Computed values

Crystal	Space group	System	Functional	Energy of cleavage [J/m²]
SnGeSSe₃	Cm	freestanding sheet, 4-layer stack	PET-OMAD-S+D3(BJ) (machine-learned potential)	0.63
HfZrS₂Se₂	C2/m	freestanding sheet, 1-layer slab	MACE-MPA-0+D3(BJ) (machine-learned potential)	0.46